- clean NiAl(110) surface with an adsorbed In_3 cluster, energetically preferred flat adsorption geometry: r²SCAN+rVV10 d_min(In-In) in the cluster 3.01 angstrom, shortest adsorbate–Ni(surface) distance 2.60 angstrom, Bader net charge on the supported cluster (positive = electron-deficient) 0.59 e, cluster-projected net spin moment, Hirshfeld scheme 0.0 μ_B, adhesion energy relative to the free cluster frozen in its supported geometry (positive = bound) 6.07 eV